Simulation summary

LAK on r2SCAN geometries run on amorphous In-Ga oxide (In:Ga = 1:2), O atom (bonded to 1 In and 2 Ga; 3.29 Å from the defect) at interstitial H (charge -1; as a hydroxyl; nearest metals Ga at 2.3 Å, Ga at 2.4 Å, Ga at 2.6 Å, Ga at 3.0 Å and In at 3.3 Å) (remark: such values missed their lab check; a learned potential made the glass; metals trap two of the electrons, and in HSE06 such forms are almost never as stable as charge +1) finished: ¹⁷O QCC (C_Q) = 4.21 MHz
r2SCAN with HSE06 band edges run on cubic ordered In0.25Al0.75As (P-43m, No. 215), Au_Al, an ordered alloy, in the growth that favours it most, with chemical potentials relative to the elements of 0 eV for Au and -1.17 eV for Al (remark: not checked against measurements) finished: formation energy at the VBM for charge state -1 = 2.42 eV, formation energy at the VBM for charge state -2 = 3.67 eV, formation energy with the Fermi level at midgap = 1.35 eV
r2SCAN+rVV10//rev-vdW-DF2 run on reaction HCOOH* → HCO* + OH* on Ru(0001) precovered with 1.3 dmbd per nm², 1.59 nm² cell, dmbd: 2,3-dimethylbutadiene (remark: the same calculation in rev-vdW-DF2 missed its lab check on clean surfaces' barriers; any barrier to entering the layer is left out) finished: energy of the activated complex relative to the reactant in the gas phase = -0.85 eV
r2SCAN meta-GGA run on TaAl3 (I4/mmm), D022 structure, under a constant hydrostatic tension of 2 GPa, in shear on (001) along [010], other stresses relaxed, stress and strain counted from the hydrostatic state (remark: not checked against measurements; approximate; only a few wavevectors were tested) finished: Cauchy stress at the first lattice instability (soft-phonon type) = 17.1 GPa, engineering shear strain γ at first instability = 20.9 %
r2SCAN+rVV10//rev-vdW-DF2 run on SiH3Cl* → SiH3* + Cl* on Si-terminated tetragonal WSi2(112) with 14.5 preadsorbed Si atoms/nm², 1.24 nm² cell (remark: not checked against measurements; the surface itself rearranges; the layer rearranges into a lower form than its reference; an adsorbed state may be short-lived; the search may have missed a lower arrangement of the layer) finished: reaction energy relative to isolated adsorbed species, without coadsorbate interactions = -1.36 eV
rev-vdW-DF2 run on Te-site NH2 substitutional in a freestanding trigonal-prismatic (2H) MoTe2 monolayer (remark: not checked against measurements) finished: formation energy when neutral (from N2 gas, H2 gas and solid Te) = 0.49 eV
PBEsol on rescaled r2SCAN geometries run on tetragonal niobium phosphide (NbP) (I4_1md, No. 109), freestanding 1.75 nm thick membrane with (112) surface orientation, made, 16 atomic layers, unlike faces with the top one Nb-terminated, 300 K, current along [1-10] (remark: not checked against measurements; functionals differ widely on its moments) finished: width-normalised ballistic conductance for a chemical potential shift of -0.2 eV = 3.88 G₀/nm, width-normalised ballistic conductance for a chemical potential shift of -0.1 eV = 3.67 G₀/nm, width-normalised ballistic conductance for a chemical potential shift of +0.1 eV = 3.82 G₀/nm, width-normalised ballistic conductance for a chemical potential shift of +0.2 eV = 4.41 G₀/nm
LAK on r2SCAN geometries run on non-crystalline In-Ga oxide of metal composition In:Ga = 1:5, Ga atom (neighbours O at 1.78, 1.79 and 1.87 Å; nearest metal Ga at 2.73 Å; 1.78 Å from the defect) at an O vacancy with one H 3.9 Å away (charge 0; as H on metal; the missing O was bonded to 1 In and 2 Ga; the metals nearest to the vacant site are Ga at 1.8 Å, In at 1.8 Å, Ga at 2.3 Å, In at 3.3 Å and Ga at 3.5 Å) (remark: not checked against measurements; a learned potential made the glass; the isotropic part lacks core polarization; this form is never the stable one in HSE06) finished: isotropic hyperfine parameter for ⁶⁹Ga = 421 MHz, principal value of A(⁶⁹Ga) with the smallest magnitude = 376 MHz, principal ⁶⁹Ga HFCC (middle in magnitude) = 383 MHz, ⁶⁹Ga hyperfine coupling Azz (largest-magnitude principal value) = 504 MHz
HSE06 ΔSCF on r2SCAN+rVV10 geometries run on clean (111) facet of bixbyite-structured Y2O3, O atom (in CHO2; bonded to C, and to Y of the surface) of reacted HCOOH (split into CHO2 (on Y) and H (on O)), coverage 0.52 per nm² (remark: not checked against measurements; other products may be lower; less sure, as electrons probably drifted into a level that the hole pulls down) finished: O 1s core-electron binding energy shift (ΔCEBE) relative to O bound to C in an isolated HCOOH molecule = -1.77 eV
transition-state theory on r2SCAN+rVV10 run on otherwise uncovered germanium (001) surface with 2×1 periodicity, reaction Si2H5* → SiH2* + SiH3* (decomposition of an adsorbed fragment; the group's SiH3 moves to a surface Ge atom that is bonded to its site, and its Si atom bonds to a surface Ge atom that is bonded to its site) at neighbouring atoms of two dimers in one row (Ge-Si2H5 and Ge-H), 2.56 nm² cell (remark: this method missed its lab check on barriers; a state with two lone dangling bonds may have a lower, spin-polarized form) finished: log10 k (k in s⁻¹) at 300 °C = 8.3, log10 k (k in s⁻¹) at 400 °C = 9.0, log10 k (k in s⁻¹) at 500 °C = 9.5
r2SCAN meta-GGA run on non-crystalline Ga-Zn oxide of metal composition Ga:Zn = 1:2, Zn atom (bonded to 4 O; 3.32 Å from the defect) at an O vacancy holding one H (charge -1; as H on metal; the missing O was bonded to 1 Ga and 3 Zn; nearest metals Zn at 1.3 Å, Ga at 1.7 Å, Zn at 2.0 Å, Zn at 2.1 Å and Zn at 3.2 Å) (remark: such values missed their lab check; a learned potential made the glass; it may ionize in a larger cell; metals trap two of the electrons, and in HSE06 such forms are almost never as stable as charge +1) finished: zinc-67 quadrupolar coupling C_Q = 31.7 MHz, asymmetry parameter of the nuclear quadrupole interaction = 0.30
HSE06-D3(BJ) on r2SCAN+rVV10 geometries run on one S atom interacting with a free-standing 1H-WSe2 monolayer containing one V_Se on its top face, where it lands from below finished: theoretical Γ-point energy gap Eg in a supercell with 80 sheet atoms = 1.66 eV
RPBE at r2SCAN's lattice run on α-quartz germanium dioxide (P3_121, No. 152), (Y_Ge + P_Ge) complex, charge 0, C1 symmetry finished: average distance between the defect P atom and 2 neighboring O atoms = 1.535 Å
DD-PBE0 on HSE06 geometries run on bixbyite indium oxide, (O_i + Ti_In) complex, charge +2, spin 1/2, on the In site with 6 O at a mean 2.19 Å, about C1 symmetry, nucleus: O with 1 O at 1.31 Å, 1 Ti at 2.13 Å and 1 In at 2.27 Å, part of the defect and with the most spin finished: Fermi contact hyperfine coupling a_iso of ¹⁷O = -44.4 MHz, axial component of the ¹⁷O hyperfine tensor, (A∥ − A_iso)/2 = -93.5 MHz, atomic spin population (Voronoi partitioning) = 0.529 electrons
LAK on r2SCAN geometries run on Sc-doped GaN (P63mc, 6.25% of Ga sites substituted, 2.7×10²¹ cm⁻³), periodic array of neutral dopants, at the undoped r2SCAN lattice, no spin-orbit coupling (remark: not checked against measurements) finished: center of gravity of the scandium d level in the conduction band referenced to the valence band maximum = 5.42 eV, lower edge of the Sc d level in the conduction band relative to the VBM = 4.82 eV, upper edge of the Sc d level in the conduction band relative to the VBM = 6.54 eV, fractional occupation of the Sc d level in the conduction band = 0.0 %, Sc-projected weight of the Sc d resonance in the conduction band = 54 %
ωB97M-V//ωB97X-D3(BJ) run on gas-phase ligand exchange Ni(EtCp)2 + Al(CH3)3 → Ni(EtCp)(CH3) + Al(EtCp)(CH3)2 finished: κ_Eck at 100 °C for the highest-lying TS = 1, κ_Eck at 200 °C for the highest-lying TS = 1, κ_Eck at 300 °C for the highest-lying TS = 1, κ_Eck at 400 °C for the highest-lying TS = 1
r2SCAN+rVV10 run on α-cristobalite SiO2(101) with 4.9 single silanols per nm², band of the O-H stretch of weakly hydrogen-bonded OH bonded to Ga and Si (one mode per cell) at the reacting site after the step O-SiMe3* + GaMe3 → O-GaMe2* + SiMe4 (earlier: SiMe3(NMe2) binds at O-H and loses NMe2 as HNMe2), 1.6 nm² cell (remark: not checked against measurements; the product may have lower forms) finished: out-of-plane IR intensity per cell = 0.2 km/mol
r2SCAN meta-GGA run on diffusion of the pair of substitutional P and a vacancy on Si sites along the coincidence interface of tetragonal MoSi2(110) with Si-terminated 3C-SiC(111), matched at 4:9 surface cells, rotated by 0.1°, SiC strained by -2% and -2.3% (remark: this method missed its lab check; an idealized interface) finished: segregation energy referenced to the identical defect in bulk MoSi2 (negative values favor segregation) = -1.04 eV
LAK on r2SCAN geometries run on amorphous In-Zn oxide (In:Zn = 5:1), O atom (bonded to 3 In and 1 Zn at 2.05 to 2.23 Å) (the higher in coupling of 2 such), defect-free, quenched sample 7 (remark: such values missed their lab check; a learned potential made the glass) finished: ¹⁷O QCC (C_Q) = -1.63 MHz
LC-ωPBE-D3(BJ)/SMD//B3LYP-D4 with no outer waters run on the aqueous equilibrium [Zn(C5H7O2)(H2O)4]⁺ + C5H7O2⁻ ⇌ [Zn(C5H7O2)2(H2O)2] + 2 H2O, ligand, in any protonation state: acetylacetonate (remark: the same calculation in ωB97M-V/SMD missed its lab check; the method's mean absolute error on like measurements is 10.4 log units) finished: lg K for complex formation at 25 °C = 11.9
spin-polarized r2SCAN+rVV10 on geometries relaxed without spin run on shorted capacitor of polar (Pca21) Hf0.5Zr0.5O2 (001) on Ti-ended TiN(111) and under RuAl(110), 8 cation planes thick, ordered alloy, rock-salt TiN and CsCl-type RuAl strained to fit the film, abrupt single-domain model, polarization counted from cubic fluorite, polarized toward the top interface (remark: the same calculation in HSE06 missed its lab check) finished: electron barrier height for polarization directed away from the interface = 1.02 eV, electron Schottky barrier height with polarization pointing toward the interface = 1.83 eV, φBp at the interface where P points from the electrode into the film = 3.62 eV, hole barrier height for polarization directed toward the interface = 2.80 eV
rev-vdW-DF2 run on reaction Si2H6* → 2 SiH3* on Ru/Si-terminated CsCl-type RuSi(110) precovered with 3.1 PF3 per nm², 0.97 nm² cell (remark: the barrier may be too low, as DFT didn't follow the whole path) finished: d(Si–Si) at the saddle point for the bond being cleaved = 3.22 Å, abs(ν_imag) at the TS, rigid slab = 38 1/cm, net adsorbate charge at the transition state from Bader analysis = 0.26 e, ΔZPE‡ (forward) = -0.02 eV
RPBE on r2SCAN geometries run on Ta4N5 (I4/m), Cd on N's site, the lowest of the inequivalent sites, rich limits set by the pure elements or spontaneous vacancies, ignoring other compounds (remark: not checked against measurements) finished: defect formation energy of dissolved Cd, Ta-rich chemical potentials, bulk Cd reference = 3.62 eV, defect formation energy of dissolved Cd, N-rich chemical potentials, bulk Cd reference = 5.04 eV
r2SCAN+rVV10 run on a bilayer of GaSe-type Ga2SSe (Se-Ga-Ga-S from the bottom) on GaSe-type Ga2SSe (S-Ga-Ga-Se from the bottom) sliding from AbbA BaaB to AbbA CbbC stacking, sites lettered from the bottom, anions in capitals (remark: not checked against measurements; the shear stress is rough) finished: peak interlayer shear stress (out of AbbA BaaB stacking) = 254 MPa